First-principles data

Within rev-vdW-DF2, solid SiBr4 (molecular crystal, space group Pa-3, 8 formula units per primitive cell) (remark: this method missed its lab check on differences between like compounds; melting and decomposition are ignored; this functional's sublimation energies depend on the pseudopotentials) is found to have a log10 of the vapor pressure in Pa (-50 °C) of -0.5, a log10 of the vapor pressure in Pa (0 °C) of 2.1, a log10 of the vapor pressure in Pa (25 °C) of 3.0, a log10 of the vapor pressure in Pa (50 °C) of 3.8 and a sublimation temperature at a vapor pressure of 1 Torr of 274 K.
Within PBE0-D4//rev-vdW-DF2, solid Ga2(OtBu)6 (molecular crystal, space group P-1, 1 formula unit per primitive cell, hypothetical packing copied from the In analogue, an ordered model of a disordered crystal) (remark: the same calculation in rev-vdW-DF2 missed its lab check on differences between like compounds; melting and decomposition are ignored; this method overstates metal-organics' vapor pressures, on average over tenfold) is found to have a log10 of the vapor pressure in Pa (25 °C) of -2.0, a log10 of the vapor pressure in Pa (125 °C) of 3.1, a log10 of the vapor pressure in Pa (175 °C) of 4.8, a log10 of the vapor pressure in Pa (225 °C) of 6.1 and a sublimation temperature at a vapor pressure of 1 Torr of 374 K.
Within r²SCAN-D4//rev-vdW-DF2, solid Si4O4Cl8 (SMILES Cl[Si]1(Cl)O[Si](Cl)(Cl)O[Si](Cl)(Cl)O[Si](Cl)(Cl)O1) (molecular crystal, space group P-1, 1 formula unit per primitive cell) (remark: the same calculation in rev-vdW-DF2 missed its lab check on differences between like compounds; melting and decomposition are ignored; a very soft mode may overstate the entropy and pressure) is found to have a log10 of the vapor pressure in Pa (25 °C) of 0.4, a log10 of the vapor pressure in Pa (75 °C) of 3.0, a log10 of the vapor pressure in Pa (125 °C) of 4.8 and a sublimation temperature at a vapor pressure of 1 Torr of 330 K.
Within r²SCAN-D4//rev-vdW-DF2, crystalline W2Cl10 (molecular crystal (hypothetical), prototype: Mo analogue, space group: P-1, f.u. per primitive cell: 1) (remark: the same calculation in rev-vdW-DF2 missed its lab check on differences between like compounds; melting and decomposition are ignored; the crystal's vibrations may need more k-points; the crystal's electronic state is unsure) is found to have a log10 of the vapor pressure in Pa (25 °C) of 0.0, a log10 of the vapor pressure in Pa (75 °C) of 2.2, a log10 of the vapor pressure in Pa (125 °C) of 3.8, a log10 of the vapor pressure in Pa (175 °C) of 5.1 and a sublimation temperature at a vapor pressure of 1 Torr of 346 K.
solid Ga2(OSiMe3)2Cl4 (hypothetical P21/c molecular crystal with 2 formula units in the primitive cell, packing taken from the Al analog) was studied in r²SCAN+rVV10//rev-vdW-DF2 (remark: the same calculation in rev-vdW-DF2 missed its lab check on differences between like compounds; melting and decomposition are ignored), where its log10 of the vapor pressure in Pa (25 °C) equals -0.4, its log10 of the vapor pressure in Pa (75 °C) equals 2.2, its log10 of the vapor pressure in Pa (125 °C) equals 4.0 and its sublimation temperature at a vapor pressure of 1 Torr equals 348 K.
Within PBE0-D4//rev-vdW-DF2, solid Ga2(C8H15N2)2(Et)4 (C8H15N2 has SMILES CCC(C)N=C1CCC[N-]1) (hypothetical P21/c molecular crystal with 2 formula units in the primitive cell, packing taken from the Al analog) (remark: the same calculation in rev-vdW-DF2 missed its lab check on differences between like compounds; melting and decomposition are ignored; this method overstates metal-organics' vapor pressures, on average over tenfold) is found to have a log10 of the vapor pressure in Pa (25 °C) of -1.3, a log10 of the vapor pressure in Pa (75 °C) of 1.5, a log10 of the vapor pressure in Pa (125 °C) of 3.6, a log10 of the vapor pressure in Pa (175 °C) of 5.2 and a sublimation temperature at a vapor pressure of 1 Torr of 361 K.
solid Pb(Me)4 (molecular crystal, space group Pa-3, 8 formula units per primitive cell) was studied in PBE0-D4//rev-vdW-DF2 (remark: the same calculation in rev-vdW-DF2 missed its lab check on differences between like compounds; melting and decomposition are ignored; this method overstates metal-organics' vapor pressures, on average over tenfold; the crystal has an imaginary mode), where its log10 of the vapor pressure in Pa (-125 °C) equals -3.2, its log10 of the vapor pressure in Pa (-75 °C) equals 1.3, its log10 of the vapor pressure in Pa (-25 °C) equals 4.0, its log10 of the vapor pressure in Pa (25 °C) equals 5.7 and its sublimation temperature at a vapor pressure of 1 Torr equals 211 K.
Ga(CH5N)H3 in the solid state (where CH5N has the SMILES string CN) (C2/c molecular crystal with 4 formula units in the primitive unit cell) was studied in r²SCAN-D4//rev-vdW-DF2 (remark: the same calculation in rev-vdW-DF2 missed its lab check on differences between like compounds; melting and decomposition are ignored; this method overstates metal-organics' vapor pressures, on average over tenfold), where its log10 of the vapor pressure in Pa (0 °C) equals 0.4, its log10 of the vapor pressure in Pa (25 °C) equals 1.6, its log10 of the vapor pressure in Pa (50 °C) equals 2.6, its log10 of the vapor pressure in Pa (100 °C) equals 4.2 and its sublimation temperature at a vapor pressure of 1 Torr equals 312 K.
Within r²SCAN-D4//rev-vdW-DF2, crystalline Sn(NO3)4 (P21/c molecular crystal with 4 formula units in the primitive unit cell) (remark: the same calculation in rev-vdW-DF2 missed its lab check on differences between like compounds; melting and decomposition are ignored) is found to have a log10 of the vapor pressure in Pa (-25 °C) of -0.9, a log10 of the vapor pressure in Pa (25 °C) of 1.9, a log10 of the vapor pressure in Pa (75 °C) of 3.9 and a sublimation temperature at a vapor pressure of 1 Torr of 303 K.
solid W(C4H6)3 (C4H6 has SMILES C=CC=C) (molecular crystal, space group P63/m, 2 formula units per primitive cell, hypothetical packing copied from the Mo analogue, an ordered model of a disordered crystal) was studied in PBE0-D4//rev-vdW-DF2 (remark: the same calculation in rev-vdW-DF2 missed its lab check on differences between like compounds; melting and decomposition are ignored; this method overstates metal-organics' vapor pressures, on average over tenfold), where its log10 of the vapor pressure in Pa (25 °C) equals 0.8, its log10 of the vapor pressure in Pa (75 °C) equals 2.8, its log10 of the vapor pressure in Pa (125 °C) equals 4.2, its log10 of the vapor pressure in Pa (175 °C) equals 5.3 and its sublimation temperature at a vapor pressure of 1 Torr equals 330 K.
Within PBE0-D4//rev-vdW-DF2, Pt(C5H7O2)2(cr) (molecular crystal, SG P-1, 1 f.u./primitive cell) (remark: the same calculation in rev-vdW-DF2 missed its lab check on differences between like compounds; melting and decomposition are ignored; this method overstates metal-organics' vapor pressures, on average over tenfold) is found to have a log10 of the vapor pressure in Pa (25 °C) of -3.8, a log10 of the vapor pressure in Pa (125 °C) of 1.3, a log10 of the vapor pressure in Pa (175 °C) of 3.0, a log10 of the vapor pressure in Pa (225 °C) of 4.3 and a sublimation temperature at a vapor pressure of 1 Torr of 421 K.
crystalline Os3(CO)12 (P21/c molecular crystal with 4 formula units in the primitive unit cell) was studied in r²SCAN+rVV10//rev-vdW-DF2 (remark: the same calculation in rev-vdW-DF2 missed its lab check on differences between like compounds; melting and decomposition are ignored), where its log10 of the vapor pressure in Pa (25 °C) equals -5.3, its log10 of the vapor pressure in Pa (75 °C) equals -1.8, its log10 of the vapor pressure in Pa (125 °C) equals 0.7 and its sublimation temperature at a vapor pressure of 1 Torr equals 432 K.